A neutral iron-on-cobalt antisite defect (14-fold site) in FeCoAl (space group #156) (36-atom cell) was studied in LDA, where its density of electronic states g(E) within roughly 0.4 eV on either side of the Fermi level equals 0.843 states/eV per atom, its spin polarization near E_F equals -4.76 %, its net spin magnetization integrated over the cell equals 28.36 Bohr magnetons and its maximum site-projected spin moment equals 2.470 Bohr magnetons.
A (010) slab of Ba2CaF6 (space group #71) (5.9 Å film) was studied in HISS, where its computed E_g equals 8.36 eV.
Within SOGGA, aluminum at the germanium position (4-fold site) in Sr2ScIr4Ge3 (space group #115) (1 in 12) is found to have a density of electronic states g(E) within roughly 0.4 eV on either side of the Fermi level of 0.406 states/eV per atom.
A neutral Pb vacancy in Pb2Ti4O9F2 (space group C2/m) (34-atom cell) was studied in HSE06, where its computed occupied-unoccupied gap equals 2.237 eV.
Within WC, a (010) slab of NiCu5Al4 (space group #8) (8.1 Å film) is found to have a computed E_g of 0.00 eV.
Within HISS, a (100) slab of Cu2AlTeSe2 (space group #36) (11.8 Å film) is found to have a computed E_g of 0.00 eV.
Neutral interstitial hafnium in Zr3HfO8 (space group #25) (24-atom cell) was studied in PBE0@PBE, where its computed max. energy gap near E_F equals 2.712 eV and its computed occupied-unoccupied gap equals 1.482 eV.
Within r²SCAN, gold at the magnesium position in antifluorite magnesium germanide (space group #225) (1 in 16) is found to have a lattice constant a of 6.348 Å, a doped-site bond distance d_avg, averaged over the 4 nearest neighbours of 2.778 Å and a relative change in mean atomic volume of -0.839 %.
Within LDA, a (100) slab of Mg2AuGaSe4 (space group #121) (8.9 Å film) is found to have an electron affinity χ of 4.92 eV.
A sheet of SnGeSe3 (space group P21/c) (1 layer) was studied in HSE06 (remark: doubtful: it includes the strain energy of another functional's geometry), where its E_form equals -0.36 eV per atom.
In substituting for Mg (site 4 of 4) in Mg2SeTe (space group Cm) (1 in 16) was studied in GAM (remark: doubtful: it includes the strain energy of another functional's geometry), where its substitution energy equals 1.42 eV.
tarbuttite (HZn2PO5) was studied in HSE06@PBE, where its computed max. energy gap near E_F equals 5.375 eV and its computed occupied-unoccupied gap equals 5.375 eV.